{"compound": "TiCoGe", "space_group": "P-62m, No. 189", "method": "PBEsol+SOC", "density of states within about 0.2 eV of the Fermi level [states/eV per atom]": 0.828, "largest orbital moment on one atom, in size [μB]": 0.017}
{"compound": "Sr3Ga2O6", "space_group": "R-3c, No. 167", "method": "MACE-MPA-0 (machine-learned potential)", "bulk modulus [GPa]": 66}